DFT (LDA) predicts that AgCu2SbTe4 in I-42m has a density of states within about 0.2 eV of the Fermi energy of 0.246 states/eV per atom.
DFT-PBEsol gives tetragonal ScHfP2 in I4_1/amd, tetragonal a density of states within about 0.2 eV of the Fermi energy of 0.328 states/eV per atom, a GH of 81.02 GPa, a polycrystalline Young's modulus (Hill) of 201.2 GPa, an elastic tensor component C11 of 321.4 GPa, an elastic tensor component C12 of 35.60 GPa and an elastic tensor component C13 of 36.28 GPa.
r2SCAN+SOC predicts that tetragonal Nb5Mo in P4/mmm, tetragonal has a density of states within about 0.2 eV of the Fermi energy of 1.137 states/eV per atom.
hybrid DFT (HSE06) predicts that orthorhombic AgAuIn2Bi2 in F222, orthorhombic (remark: doubtful: it relaxed to a cell whose proportions differ from the given one's by over 8%) has a density of states within about 0.2 eV of the Fermi energy of 0.326 states/eV per atom.
GAM predicts that tetragonal Pd5AgS in P4/mmm, tetragonal (remark: doubtful) has a density of states within about 0.2 eV of the Fermi energy of 0.553 states/eV per atom.
DFT (r2SCAN) predicts that Cu3GeS4 in I-42m (on the lattice of Ag3GeS4) has a density of states within about 0.2 eV of the Fermi energy of 0.830 states/eV per atom.
WC gives orthorhombic Pt3In in Cmmm, orthorhombic a density of states within about 0.2 eV of the Fermi energy of 0.562 states/eV per atom and an average Fermi velocity of 4.627 10⁵ m/s.
rMS-RPBEl gives Heusler VNi2Sn a density of states within about 0.2 eV of the Fermi energy of 1.078 states/eV per atom, an average Fermi velocity of 2.279 10⁵ m/s, a near-EF spin polarization of 36.72 % and a maximum site-projected spin moment of 1.710 μB.
DFT (r2SCAN) gives tetragonal PtAg2In in I-4m2, tetragonal a density of states within about 0.2 eV of the Fermi energy of 0.318 states/eV per atom, an average Fermi velocity of 11.21 10⁵ m/s, an orientationally averaged unscreened plasma frequency of 7.929 eV, a Drude ħω_p (ab-plane component) of 7.643 eV, an ωp ∥ c of 8.473 eV and an orientationally averaged ρλ figure of merit of 9.162 10⁻¹⁶ Ω m².
rVV10 predicts that rhombohedral Cu2MoBr6 in R-3, rhombohedral (-2.4% isotropic strain within the (0001) plane) has a density of states within about 0.2 eV of the Fermi energy of 0.501 states/eV per atom, a near-EF spin polarization of 97.45 %, a maximum site-projected spin moment of 1.781 μB, an E_strain of 6.865 meV per atom and an average in-plane stress (tensile positive) of -1.908 GPa.
revTPSS predicts that cubic Y6Al2O in Fm-3m, cubic (remark: doubtful: the average over energy may be far from the value at the Fermi level itself, and can even change the other way) has a density of states within about 0.2 eV of the Fermi energy of 0.836 states/eV per atom.
hybrid DFT (HSE06) gives trigonal Ti2N2Se in P-3m1, trigonal (cell parameters taken from Zr2N2Se) a density of states within about 0.2 eV of the Fermi energy of 0.143 states/eV per atom.
DFT (r2SCAN) predicts that hexagonal TiPdAl in P6_3/mmc, hexagonal has a density of states within about 0.2 eV of the Fermi energy of 0.702 states/eV per atom, an orientationally averaged unscreened plasma frequency of 4.654 eV, a Drude ħω_p (ab-plane component) of 2.957 eV, an ωp ∥ c of 6.891 eV, an orientationally averaged ρλ figure of merit of 10.22 10⁻¹⁶ Ω m² and a resistivity–mean free path product in the basal plane of 22.08 10⁻¹⁶ Ω m².
DFT (r2SCAN) gives Ta3W2Nb in Cmm2 a density of states within about 0.2 eV of the Fermi energy of 0.943 states/eV per atom, an orientationally averaged unscreened plasma frequency of 7.009 eV and an orientationally averaged ρλ figure of merit of 6.533 10⁻¹⁶ Ω m².
MS1 gives tetragonal Sc2Ag4Cu2B in I4/mmm, tetragonal a density of states within about 0.2 eV of the Fermi energy of 0.655 states/eV per atom.
vdW-DF-cx gives orthorhombic W2Co in Cmmm, orthorhombic a density of states within about 0.2 eV of the Fermi energy of 0.936 states/eV per atom.